Simulation summary

We ran r2SCAN+rVV10 on a neutral Te vacancy (V_Te) in orthorhombic K2 Pb1 Te2 in No. 36 (Te-rich) and found that its defect formation enthalpy ΔHf is 2.66 eV. When monoclinic Mn3 Pd7 in No. 12 is calculated with r²SCAN, the Wulff shape elongation is 1, the Wulff shape flatness is 1, the percentage of total facet area from the dominant form in the equilibrium morphology is 35 %, the mean specific surface energy of the Wulff polyhedron is 1.587 J m-2, the ΔEf (5 nm particle) is -0.221 eV/atom and the sphericity of the Wulff shape is 0.93.